Simulation summary

Task: estimate the PBEsol result for the band of the antisymmetric C-H stretch of CH3 bonded to Si (the higher in wavenumber of 2 such; one mode per cell) at the reacting site after the step SiMe3(NMe2) → SiMe3* + NMe2* on adsorbate-free hexagonal La2O3(0001) (1.2 nm² surface cell) (remark: such values missed their lab check in r2SCAN+rVV10; the product may have lower forms).
Answer: harmonic wavenumber 3043 cm-1

Q: What does PBEsol give for the band of the rock of NH2 bonded to Si (the lower in wavenumber of 2 such; one mode per cell) at the reacting site after the step N-H* + HfCl4 → N-HfCl3* + HCl on a-Si3N4 with NH2 and NH surface densities of 4.3 and 4.3 nm⁻² (1.2 nm² surface cell) (remark: such values missed their lab check in r2SCAN+rVV10; one small patch, and a learned potential made the glass; the product may have lower forms)?
A: The harmonic wavenumber is 850 cm-1.

Task: estimate the r2SCAN result for a pair made of Al-site C and Al-site La in alpha-aluminum(III) oxide [R-3c, rhombohedral] (charge 0, C1 symmetry, local vibrational mode: the highest of 3) (remark: its lab check passed, but had no case like this).
Answer: harmonic wavenumber 1300 cm-1, harmonic wavenumber (¹³C in place of ¹²C at the defect's C) 1265 cm-1 and harmonic wavenumber (¹⁸O in place of ¹⁶O at an O 1.33 Å from the defect's C) 1287 cm-1

Q: What does PBEsol give for the band of the bend of SiH bonded to three C (mixed with the Si-C stretch of C bonded to four Si; the highest in wavenumber of 3 such; one mode per cell) at the reacting site after the step SiH4(g) → SiH3* + H* (at two bonded surface atoms (bare Si and bare C)) on otherwise H-passivated (11-20) surface of 4H-SiC (1.1 nm² surface cell) (remark: the product may have lower forms)?
A: The harmonic wavenumber is 867 cm-1.

Q: What does PBEsol at r²SCAN's lattice give for O-site N in hafnium(IV) oxide [Pca21, orthorhombic] (charge +2, at a 3-fold site of O, C1 symmetry, local vibrational mode: the only one, mainly a stretch of O-N) (remark: its lab check passed, but had no case like this)?
A: The harmonic wavenumber is 970 cm-1.

Task: estimate the r²SCAN+rVV10 result for the band of the Si-O stretch of OH bonded to Hf and Si (one mode per cell) at the reacting site before the step O-HfCl3* + H2O → O-HfCl2(OH)* + HCl (earlier: HfCl4 binds at O-H and loses Cl as HCl) on hydroxylated α-cristobalite SiO2(101) (single silanols, 4.9 OH/nm²) (1.6 nm² surface cell) (remark: such values missed their lab check in r2SCAN+rVV10; less sure, as it couples to atoms that were held).
Answer: harmonic wavenumber 829 cm-1 and harmonic wavenumber with D in place of H 809 cm-1

Q: What does rev-vdW-DF2 give for the band of the antisymmetric C-H stretch of CH3 bonded to C (4 modes per cell) at the reacting site before the step O-H* + O-SiH2(NEt2)* → (O)2SiH2* + HNEt2 (earlier: SiH2(NEt2)2 binds at O-H and loses NEt2 as HNEt2) on amorphous InGaZnO4 with 6.9 OH per nm² (1.2 nm² cell) (remark: such values missed their lab check in r2SCAN+rVV10; one small patch, and a learned potential made the glass)?
A: The harmonic wavenumber (intensity-weighted mean) is 3009 cm-1.

Q: What does rev-vdW-DF2 give for the band of the antisymmetric deformation of CH3 bonded to Ir (mixed with the antisymmetric deformation of CH3 bonded to Ga; 2 modes per cell) at the reacting site after the step GaMe3 → GaMe2* + Me* on Ir(111) with no preadsorbed species (1.0 nm² surface cell) (remark: such values missed their lab check in r2SCAN+rVV10; the product may have lower forms)?
A: The harmonic wavenumber (intensity-weighted mean) is 1390 cm-1.